Calculated properties

| formula | system | functional | fraction of the mode's kinetic energy localized on the defect's C atom | KE(O)/KE(mode) for O at 1.29 Å from defect C (higher ratio of 2 such atoms) | fraction of the mode's kinetic energy on an O atom 1.29 Å from the defect's C (smaller fraction of 2 such atoms) |
|---|---|---|---|---|---|
| monoclinic HfO₂ | C–Y complex (C_O–Y_Hf), charge +3, at a 3-fold site of O, C1 symmetry, local vibrational mode: the 2nd highest of 2 | r2SCAN meta-GGA | 0.55 | 0.36 | 0.09 |